First-principles data

| compound | case | method | remark | result |
|---|---|---|---|---|
| reaction ScCp2Cl* → Sc(cyclo[CCHCHCHCH])CpCl* + H* on Al/Sc-terminated Al3Sc(111) precovered with 10.3 Sc per nm² | simulation cell of 2.03 nm² in the surface plane | rev-vdW-DF2 | this method missed its lab check on clean surfaces' barriers; the surface itself rearranges | transition-state energy relative to the gas-phase reactant -3.18 eV |
| reaction Ru(Me-amd)2(CO)2* → Ru(Me-amd)2(CO)* + CO* on Ru(10-15) precovered with 11.8 H per nm² | 1.69 nm² cell, Me-amd: N,N'-dimethylacetamidinate | rev-vdW-DF2 | this method missed its lab check on clean surfaces' barriers; any barrier to entering the layer is left out; DFT didn't follow the whole path | transition-state energy relative to the gas-phase reactant -3.81 eV |
| Mo(C$_{6}$H$_{6}$)$_{2}$* dissociation into Mo(C$_{6}$H$_{6}$)* and C$_{6}$H$_{6}$* on Mo(110) with 9.1 preadsorbed CO per nm² | simulation cell of 1.75 nm² in the surface plane | rev-vdW-DF2 | this method missed its lab check on clean surfaces' barriers; the barrier may be too high, as the path starts above the reactants' lowest state; the path may rise further; any barrier to entering the layer is left out; only an estimate, as no saddle converged | transition-state energy relative to the gas-phase reactant -1.37 eV |
| N$_{2}$H$_{4}$* → NH$_{2}$NH* + H* on Cp-precovered Ir(211) (1.6 Cp/nm²) | simulation cell of 1.82 nm² in the surface plane | optB88-vdW//rev-vdW-DF2 | the same calculation in rev-vdW-DF2 missed its lab check on clean surfaces' barriers; any barrier to entering the layer is left out | transition-state energy relative to the gas-phase reactant -0.98 eV |
| SiCl$_{4}$* → SiCl$_{3}$* + Cl* step on a CoSi(100) slab with Co/Si termination and 3.2 Me-amd per nm² already adsorbed | 1.56 nm² cell, Me-amd: N,N'-dimethylacetamidinate | optB88-vdW//rev-vdW-DF2 | the same calculation in rev-vdW-DF2 missed its lab check on clean surfaces' barriers; the layer has a lower arrangement that the search missed; the barrier may be too low, as DFT didn't follow the whole path; a lower path may have been missed; any barrier to entering the layer is left out | transition-state energy relative to the gas-phase reactant -0.31 eV |
| the reaction HCOOH* → COOH* + H* on Rh(111) precovered with 3.0 PF3 per nm² | 1.01 nm² cell | rev-vdW-DF2 | this method missed its lab check on clean surfaces' barriers; any barrier to entering the layer is left out | transition-state energy relative to the gas-phase reactant -0.39 eV |
| the reaction Co(CH2CHCH2)(CO)3* → Co(CH2CHCH2)(CO)2* + CO* on Si-terminated CoSi2(111) precovered with 5.4 CH3 per nm² | 1.49 nm² cell | rev-vdW-DF2 | this method missed its lab check on clean surfaces' barriers; the surface itself rearranges; any barrier to entering the layer is left out; only an estimate, as no saddle converged | transition-state energy relative to the gas-phase reactant -0.64 eV |
| reaction AlH3(N(CH3)3)* → AlH3* + N(CH3)3* on Al-terminated RuAl(100) precovered with 13.0 F per nm² | simulation cell of 1.07 nm² in the surface plane | optB88-vdW//rev-vdW-DF2 | the same calculation in rev-vdW-DF2 missed its lab check on clean surfaces' barriers; the surface itself rearranges; the layer rearranges into a higher form than its reference, and a lower one may exist; only an estimate, as no saddle converged | transition-state energy relative to the gas-phase reactant -0.65 eV; transition-state destabilisation relative to the clean surface, both energies referenced to the gas (positive = less stable) 0.68 eV |